Simulation summary

Bi2S2Se in R-3m, sheet, 2 layers; TASK; ionization potential: 6.60 eV